crystal	symmetry	system	method	effective mass of electrons [m_0]
BiSbS₃	C2	+3.6% biaxial strain in the (100) plane, other dimensions held	GGA-PBE	0.43
Pb₃Zr₂O₇	I4/mmm	-	r²SCAN	0.43
InGaAl₂O₆	R3	-	GGA-PBEsol	0.29
LiCrPO₄	I-4	-	GGA-PBEsol	2.30